cubic Y2O3 (space group Ia-3), Ge on Y's site next to interstitial H, charge -1, spin 1/2, on the Y site with 6 O at a mean 2.28 Å, about C1 symmetry, nucleus: Y with 6 O at 2.13 to 2.37 Å, 3.42 Å from the atom with the most spin; r²SCAN on HSE06 geometries (remark: this charge is never the stable one; the isotropic part lacks core polarization); A_iso(⁸⁹Y): -2.99 MHz; anisotropic ⁸⁹Y hyperfine parameter b (A∥ = a + 2b): -1.27 MHz